DFT results

| Compound | Case | Functional | Remark | Result |
|---|---|---|---|---|
| Tl-doped InGaZnO4 (R3m, 11.1% of Zn sites substituted, 1.4×10²¹ cm⁻³) | host crystal with unmixed Ga and Zn layers at its undoped r2SCAN lattice constants, regularly spaced neutral dopants, without spin-orbit effects | HSE06 on r2SCAN geometries | not checked against measurements; unreliable, as the coarse k-mesh may polarize the carriers falsely | total magnetic moment per dopant 0.42 μB; μ(Tl) 0.10 μB; magnetic moment on the atoms neighboring Tl 0.12 μB |
| (101)-oriented alpha-cristobalite SiO2 with 4.9 Q3 Si-OH surface sites per nm² | band of the antisymmetric Si-O stretch of O bonded to two Si (one mode per cell) at the reacting site before the step O-SiMe3* + InMe3 → O-InMe2* + SiMe4 (earlier: SiMe3(NMe2) binds at O-H and loses NMe2 as HNMe2), cell area 1.6 nm² | DFT-PBEsol | not checked against measurements; rough, from few k-points | infrared intensity per cell, sum of the two in-plane polarizations 10 km/mol |
| an O vacancy near the interface of amorphous SiO2 on β-Ga2O3(-201) | 3.0 Å into the β-Ga2O3 from interface 2, at a site bonded to 4 Ga | DFT-HSE06 | one site in one model; includes a wider rearrangement of the stack; not converged with the cell's size; this method missed its lab check | effective correlation energy U (negative for negative-U behavior), charge state +1 -1.36 eV |
| Si0.5Ge0.5(100)-(2×1), with one Cl on each dimer atom | etch step (*Si)2GeCl2 → the surface without it + GeCl2(g) (GeCl2 leaving; once the site has reacted with 1 HCl), at the Ge that starts bonded to Cl at 2.17, Cl at 2.19, Si at 2.41 and Si at 2.43 Å, whose 2.43 Å bond breaks, whose 2.41 Å bond breaks, 1.22 nm² cell | RPBE//r2SCAN+rVV10 | not checked against measurements; includes the strain of a crowded layer; one random arrangement of the alloy | reaction energy, products adsorbed (before desorption) 0.78 eV |
| AlN | hafnium-for-aluminum substitution, charge -1, spin 1, about Cs symmetry, nucleus: Al with 4 N at 1.90 to 1.94 Å, 2.9 Å from the atom with the most spin, mean of 2 alike | DFT-HSE06 | the ground state is unsure; the isotropic part lacks core polarization | a_iso(²⁷Al) 8.84 MHz; ²⁷Al dipolar hyperfine coupling b (A_∥ = a_iso + 2b) 5.00 MHz |
| amorphous GaZnO_x (Ga/Zn = 2/1) | Ga atom (bonded to 4 O and 1 H; to 5 O without the defect; 1.90 Å from the defect) at an O vacancy holding one H (charge -1; as H on metal; the missing O was bonded to 2 Ga and 2 Zn; nearest metals Ga at 1.6 Å, Ga at 2.1 Å, Zn at 2.4 Å, Zn at 3.3 Å and Zn at 3.4 Å) | DFT-r2SCAN | not checked against measurements; a learned potential made the glass; metals trap two of the electrons; includes a lasting rearrangement of the glass; without the cell's charged background, about 0.2 eV higher per unit of positive charge; with the core hole its sign may differ | initial-state Ga 1s core-level shift (CLS) from the mean Ga binding energy in the defect-free film 0.29 eV; defect-induced initial-state shift in the Ga 1s binding energy of the same atom 0.51 eV |
| reaction Ru(Me-amd)2(CO)2* + O* → Ru(Me-amd)(CO)2* + CH3NC(CH3)(O)NCH3* on Ru(0001) | Me-amd: N,N'-dimethylacetamidinate | harmonic transition-state theory on r2SCAN+rVV10//rev-vdW-DF2 | the same calculation in rev-vdW-DF2 missed its lab check on barriers; the saddle is only one stage's, and another may be higher; the barrier may be far too high, as the path may not begin at the reactant's lowest pose; DFT didn't follow the whole path | common logarithm of the rate constant of the forward reaction in s⁻¹ per site, at 200 °C and unit coverages -13.6; common logarithm of the rate constant of the forward reaction in s⁻¹ per site, at 300 °C and unit coverages -9.0; common logarithm of the rate constant of the forward reaction in s⁻¹ per site, at 400 °C and unit coverages -5.7 |
| clean gold (111) surface | ordered monolayer of the thiol C6H5F9S (R-SH → RS* + ½ H2, R = 1H,1H,2H,2H-perfluorohexyl) | r2SCAN+rVV10 on rev-vdW-DF2 geometries | not checked against measurements; without the metal adatoms that real thiolates bind; without the herringbone reconstruction; a small difference, which magnifies errors | energy change per molecule added on taking the packing density from 2.29 to 2.75 per nm² (negative if energy is released) -0.8 eV; energy change per molecule added on taking the packing density from 2.75 to 3.43 per nm² (negative if energy is released) -1.1 eV |